[DFT (PBEsol)] polar orthorhombic (Pca21) HfO2 with Sc on 3.12% of the cation sites and Nb on 3.12% of the cation sites, stress-free, one quasi-random Hf30ScNbO64 cell: mean static permittivity (at fixed strain) = 22.9, static permittivity along the long axis a (at fixed strain) = 20.5, static permittivity along b (at fixed strain) = 25.3, static permittivity along the polar axis c (at fixed strain) = 22.9
[HSE06 hybrid DFT] polar orthorhombic (Pca2_1) Hf₀.₅Zr₀.₅O₂, Sc on 6.25% of cation sites, compensating O vacancies on 1.56% of O sites, uncompensated O vacancies on 3.12% of O sites, stress-free, one quasi-random Hf15Zr15Sc2O61 cell (remark: not checked against measurements): mean static permittivity (at fixed strain) = 22.7, mean optical permittivity = 4.83, static permittivity along the long axis a (at fixed strain) = 19.6, static permittivity along b (at fixed strain) = 23.7, static permittivity along the polar axis c (at fixed strain) = 24.8
[DFT-LDA] rutile TiO2 with 2 Al for Ti and 1 O vacancy in 16 formula units, lowest arrangement found, (101) film at -1% biaxial strain, space group P1, the ideal rutile cell's axes, single domain at 0 K and fixed strain (remark: the same calculation in r2SCAN+rVV10 missed its lab check; the rutile cell can't hold a distortion that may lower it; functionals disagree over twofold along one direction; for one orientation of the dopants; the cell is polar, so this may be a frozen ferroelectric's response; undoped rutile TiO2 comes out much too soft): mean static permittivity = 139, static permittivity normal to the film = 233, static permittivity along a = 72.0, static permittivity along b = 69.6, static permittivity along c = 275
[r2SCAN meta-GGA] polar orthorhombic (Pca21) ZrO2 with Pb on 9.38% of the cation sites and compensating vacancies on 4.69% of the O sites, stress-free, one quasi-random Zr29Pb3O61 cell: mean static permittivity (at fixed strain) = 28.9, static permittivity along the long axis a (at fixed strain) = 24.0, static permittivity along b (at fixed strain) = 27.8, static permittivity along the polar axis c (at fixed strain) = 35.0
[DFT (PBEsol)] t-phase ZrO₂ (P42/nmc) with 6.25% Sm (cation-site basis) and 1.56% compensating O vacancies (O-site basis), stress-free, one quasi-random Zr30Sm2O63 cell (remark: the same calculation in r2SCAN+rVV10 missed its lab check): mean static permittivity (at fixed strain) = 44.1, lowest principal static permittivity (at fixed strain) = 23.3, middle principal static permittivity (at fixed strain) = 52.7, highest principal static permittivity (at fixed strain) = 56.3
[HSE06 hybrid DFT] HfO₂ (polar orthorhombic, Pca2_1) co-doped with Y on 3.12% and Gd on 3.12% of cation sites, with charge-compensating vacancies on 1.56% of the O sublattice, stress-free, one quasi-random Hf30YGdO63 cell: mean static permittivity (at fixed strain) = 21.0, static permittivity along the long axis a (at fixed strain) = 18.5, static permittivity along b (at fixed strain) = 22.2, static permittivity along the polar axis c (at fixed strain) = 22.4
[DFT (PBEsol)] perovskite BaTiO3, (001) film at +2% biaxial strain, space group Amm2, pseudocubic axes a ≤ b, single domain at 0 K and fixed strain (remark: the same calculation in r2SCAN+rVV10 missed its lab check; the cell is polar, so this may be a frozen ferroelectric's response): mean static permittivity = 65.8, static permittivity normal to the film = 137, static permittivity along a = 30.1, static permittivity along b = 30.2, static permittivity along c = 137
[DFT-LDA] monoclinic P21/c Hf₀.₅Zr₀.₅O₂ with 12.5% cation-site Al doping and 3.12% of O sites vacant for charge compensation, stress-free, one quasi-random Hf14Zr14Al4O62 cell: mean static permittivity (at fixed strain) = 18.0, lowest principal static permittivity (at fixed strain) = 15.5, middle principal static permittivity (at fixed strain) = 18.8, highest principal static permittivity (at fixed strain) = 19.5
[DFT-LDA] ZrO₂ in the tetragonal P42/nmc phase with 6.25% titanium substitution on the cation sublattice, clamped to the polar phase's (001) plane at 0% biaxial strain, in its own lowest orientation, one quasi-random Zr30Ti2O64 cell (remark: the same calculation in r2SCAN+rVV10 missed its lab check): mean static permittivity (at fixed strain) = 46.7, static permittivity normal to the film (at fixed strain, with its fourfold axis in the film's plane) = 61.8, lowest principal static permittivity (at fixed strain) = 20.0, middle principal static permittivity (at fixed strain) = 50.2, highest principal static permittivity (at fixed strain) = 69.9
[r2SCAN+rVV10] polar orthorhombic (Pca21) ZrO2 with La on 6.25% of the cation sites and F on 3.12% of the anion sites, stress-free, one quasi-random Zr30La2O62F2 cell: mean static permittivity (at fixed strain) = 25.8, static permittivity along the long axis a (at fixed strain) = 21.5, static permittivity along b (at fixed strain) = 27.5, static permittivity along the polar axis c (at fixed strain) = 28.5
[DFT (PBEsol)] monoclinic P21/c ZrO₂ with 9.38% cation-site Ba doping and 4.69% of O sites vacant for charge compensation, stress-free, one quasi-random Zr29Ba3O61 cell: mean static permittivity (at fixed strain) = 21.5, lowest principal static permittivity (at fixed strain) = 18.0, middle principal static permittivity (at fixed strain) = 23.0, highest principal static permittivity (at fixed strain) = 23.6
[r2SCAN meta-GGA] polar o-ZrO₂ with 18.8% of the cations replaced by Sm and 4.69% of the O sites left vacant as compensation, stress-free, one quasi-random Zr26Sm6O61 cell (remark: the polar phase is strongly distorted; linear only in small fields): mean static permittivity (at fixed strain) = 30.9, static permittivity along the long axis a (at fixed strain) = 23.3, static permittivity along b (at fixed strain) = 29.5, static permittivity along the polar axis c (at fixed strain) = 40.1